Calculated properties

When an As_Se center (next to 1 Cu and 3 Mn) in NaCuMnSe2 (space group Cm) (site fraction 1/12) is calculated with r2SCAN (remark: doubtful: the moment doesn't fit the electron count, so bands are partly filled on this k-mesh), the total spin moment m_s of the cell is 0.558 μB and the largest local spin magnetic moment μ_spin is 4.270 μB.